Simulation summary

At the PBEsol level, the (110) tetragonal CoNi4 surface (I4/m, No. 87) (slab thickness = 11.6 Å) shows a net moment of 0.87 μB/atom.
According to HSE06, cubic CoMnRhSi (F-43m, No. 216) has a net moment of 1.27 μB/atom.
According to PBEsol, a film with its surfaces parallel to the (0001) planes of CoCu2Ni3 (~12 Å thick, outermost Ni replaced by Ru) has a net moment of 0.52 μB/atom.
According to PBEsol, Ca3RuFe2O9 (P-3m1) has a net moment of 0.62 μB/atom.
At the PBEsol level, the (100) tetragonal Co2V2Zn surface (P4/mbm, No. 127) (slab thickness = 10.1 Å) shows a net moment of 0.25 μB/atom.
At the PBEsol level, a film with its surfaces parallel to the (100) planes of Ga2VZn (slab thickness of about 9 Å) shows a net moment of 0.13 μB/atom.
At the HSE06 level, the (100) tetragonal Fe8Mn surface (I4/mmm, No. 139) (slab thickness = 8.4 Å) shows a net moment of 2.98 μB/atom.
According to BEEF-vdW, the (11-20) rhombohedral CoIr3 surface (R-3m, No. 166) (slab thickness = 4.0 Å) has a net moment of 0.40 μB/atom.
At the PBEsol level, TiVO4 (Imm2) shows a net moment of 0.16 μB/atom.
At the LDA level, the (100) monoclinic Ag6Au2Mn surface (C2/m, No. 12) (slab thickness = 11.7 Å) shows a net moment of 0.46 μB/atom.
According to optPBE-vdW, the (100) surface of RhPt2Zn (I4/mmm) (3.8 Å film) has a net moment of 0.00 μB/atom.
According to r2SCAN, the (100) tetragonal Co3Mn4Rh surface (I4/mmm, No. 139) (slab thickness = 6.1 Å) has a net moment of 2.65 μB/atom.
At the HSE06 level, the (110) tetragonal CoPt2 surface (I4/mmm, No. 139) (slab thickness = 5.7 Å) shows a net moment of 1.06 μB/atom.
According to PBEsol, NaTbS2 (R-3m) has a net moment of 1.50 μB/atom.
According to r2SCAN, rhombohedral AlFe3Ga (R-3m, No. 166) has a net moment of 1.28 μB/atom.
At the LDA level, the (100) tetragonal InPt2U2 surface (P4_2/mnm, No. 136) (slab thickness = 7.4 Å) shows a net moment of 0.39 μB/atom.
At the HISS level, the (110) tetragonal CoFe2Ni2Pt surface (P4mm, No. 99) (slab thickness = 3.6 Å) shows a net moment of 1.85 μB/atom.
At the vdW-DF2 level, a freestanding sheet of trigonal Br6CoMg2 (P-31m, No. 162) (layer count 2) shows a net moment of 0.33 μB/atom.
At the HSEsol level, monoclinic FeNi4Pd (C2/m, No. 12) shows a net moment of 1.14 μB/atom.
According to LDA, a film with its surfaces parallel to the (0001) planes of Co3Fe2 (thickness ≈ 8 Å, indexed as {111} in the underlying cubic cell, Ni substituted for the outermost Co) has a net moment of 1.86 μB/atom.
According to LDA, the (001) monoclinic CuNi surface (C2/m, No. 12) (slab thickness = 15.4 Å) has a net moment of 0.09 μB/atom.
At the LDA level, Cr2GaC (R-3m) shows a net moment of 0.26 μB/atom.
At the PBEsol level, the (10-10) rhombohedral Co3Zn surface (R-3m, No. 166) (slab thickness = 5.8 Å) shows a net moment of 1.19 μB/atom.
At the LDA level, the (110) surface of TaCoAl2 (P4/mmm) (6.0 Å film) shows a net moment of 0.09 μB/atom.
At the PBEsol level, a film with its surfaces parallel to the (11-20) planes of gadolinium oxide (~7 Å thick, outermost Gd replaced by Sc) shows a net moment of 1.40 μB/atom.
At the r2SCAN level, the (110) tetragonal Al2MnTi surface (P4/mmm, No. 123) (slab thickness = 5.9 Å) shows a net moment of 1.17 μB/atom.
At the PBEsol level, tetragonal GeMnSc (P4/nmm, No. 129) shows a net moment of 0.71 μB/atom.
According to HISS, a freestanding sheet of monoclinic Hf4S8Se2V (Cm, No. 8) (1 monolayer) has a net moment of 0.07 μB/atom.
According to LDA, a freestanding sheet of tetragonal BrCa2FeO3 (P4/nmm, No. 129) (1 monolayer) (remark: not the ground state) has a net moment of 0.62 μB/atom.
At the BLYP level, the (010) monoclinic CrN6Ti5 surface (C2/m, No. 12) (slab thickness = 13.3 Å) (remark: not the ground state) shows a net moment of 0.17 μB/atom.
Measurements on FePd3 (Pm-3m) find a saturation moment per atom of 1.06 μB (Cu3Au type, 300 K). At the r2SCAN level, L12 FePd3 (Pm-3m, No. 221) shows a net moment of 1.11 μB/atom.
At the r2SCAN+D3(BJ) level, the (010) orthorhombic F5Rb2Ti surface (Immm, No. 71) (slab thickness = 12.6 Å) shows a net moment of 0.12 μB/atom.